Computed values

Calculations on the reaction Pt(acac)* → Pt* + acac* on Si-terminated PtSi(011) (axes b < a < c) (acac: acetylacetonate) with rev-vdW-DF2 (remark: this method puts whole depositions too far uphill) yield a reaction energy (each species adsorbed separately) of 0.43 eV.
With rev-vdW-DF2, we obtain for the decomposition of adsorbed Ru(tmm)(CO)3 to adsorbed Ru(CO)3 and adsorbed trimethylenemethane on Ru(10-15) (tmm: trimethylenemethane) (remark: this method puts whole depositions too far uphill) a reaction energy (each species adsorbed separately) of -0.83 eV.